Calculated properties

Be2ZnCd2SSe4 (Cm, No. 8), P1 order with 50% unlike pairs / PBEsol0 (remark: doubtful: it includes the strain energy of another functional's geometry) / energy relative to the Cm order with 42% unlike pairs 4.636 meV/atom
HgZn5Te6 (P3m1, No. 156) / LDA / mean electron effective mass 0.05 m_e
BaRhRuSn2 (P4/nmm, No. 129) / HSE06 (remark: doubtful: it includes the strain energy of another functional's geometry) / formation energy -0.44 eV/atom
V2MoO6 (P-31m, No. 162) / CHGNet 0.3.0 (machine-learned potential) / volume 10.7 Å³/atom
ScHI2 (R3m) / HSE06+D3 / computed smallest direct gap 3.330 eV / hole mass (harmonic mean over directions) 0.932 m_e
TiMn4Mo5 (P4/mmm, No. 123) / PET-OMat-S (machine-learned potential) / formation energy 0.05 eV/atom
WOCl2 (C2/m), at 6 GPa / r²SCAN+rVV10 / longest distance from W to its first shell of neighbours 1.884 Å / change in volume -10.74 %
Mn3Pt7 (C2/m, No. 12), spins ferromagnetic / PBEsol / volume 14.5 Å³/atom
XeC2O4F2 (C2/m, No. 12), at 0.5 GPa / PET-OMat-S+D3(BJ) (machine-learned potential) (remark: without LO-TO splitting) / highest zone-center phonon frequency 2356 cm-1
Ta3NbRu4 (I4/mmm, No. 139), +0.8% uniaxial strain along [110] / rev-vdW-DF2 / density of states within about 0.2 eV of the Fermi level 0.840 states/eV per atom
BaZn2O3 (Immm) / LDA / computed band gap 1.76 eV
TiWCN (R3m) / SevenNet-0 (machine-learned potential) (remark: doubtful: it relaxed to a cell whose proportions differ from the given one's by over 8%) / volume 10.1 Å³/atom
Nb3Te2 (I4/mmm, No. 139) / r²SCAN+D3(BJ) / lattice constant a 3.490 Å / lattice constant c 18.22 Å / density 7.990 g/cm³ / mean distance to the nearest neighbour 2.878 Å / shortest distance from Nb to its first shell of neighbours 2.874 Å / longest distance from Nb to its first shell of neighbours 3.018 Å
Pt3Cu3Ga2 (Pmmm, No. 47) / PBEsol / volume 13.4 Å³/atom
PtAu (Pm-3m, No. 221) / HSE06 / volume 16.4 Å³/atom
Al8C2S7O (Cm, No. 8), +1.5% biaxial strain in the (010) plane, other dimensions held / MS-PBEl / mean electron effective mass 0.34 m_e
NaCrHfTe4 (Cm, No. 8) / SevenNet-0 (machine-learned potential) / lowest optical phonon at the zone centre (negative if imaginary) 40.16 cm⁻¹
FrLiHgS2 (I-4m2, No. 119), on the lattice of FrLiHgSe2 / r²SCAN0 / onset of strong absorption (10 per μm) 3.418 eV / reflectance at 589 nm 14.63 % / refractive index at 589 nm 2.239 / extinction coefficient at 589 nm 0.000 / refractive index at 193 nm 2.237 / extinction coefficient at 193 nm 0.674
CsMg2Cd2As3 (P4mm, No. 99) / PBEsol / formation energy -0.44 eV/atom
HgPbSeTe (R3m, No. 160) / r2SCAN (remark: without LO-TO splitting) / highest zone-center phonon frequency 143 cm-1
SrCuSeF (P4/nmm) / r²SCAN+D3(BJ) / formation energy -2.27 eV/atom
Ta2Ni2Al (P4/mbm) / PBEsol / volume 14.3 Å³/atom
InGeTe3 (R-3, No. 148), -4.5% biaxial strain in the (0001) plane / HSE06+D3 / computed smallest direct gap 0.670 eV / energy relative to the unstrained cell 43.52 meV/atom / mean in-plane stress, positive in tension -5.047 GPa
Zn2CdHg2Se2Te3 (P1, No. 1), Cm order with 54% unlike pairs / r²SCAN0 / computed band gap 1.75 eV